formula, space group, functional, maximum first-shell bond length around tungsten [Å]
Nb6 W1, Fmmm, GGA-PBEsol, 2.791